First-principles data

At the LDA level, Ir3Ge7-type trimolybdenum heptaantimonide shows a m_spin(Mo) of 0.00 μ_B.
At the r²SCAN with its own U and V level, red bronze KMo3O9 (r2SCAN+U relaxed structure) shows a m_spin(Mo) of 0.22 μ_B.
At the vdW-DF3-opt2 level, monoclinic molybdenum(III) sulfide in P21/m, #11 shows a m_spin(Mo) of 0.00 μ_B.
According to RPBE, orthorhombic molybdenum(II) iodide in Cmce, #64 (remark: it relaxed far from the starting structure) has a m_spin(Mo) of 0.00 μ_B.
According to HSE, cubic GaMo4S8 has a m_spin(Mo) of 0.19 μ_B.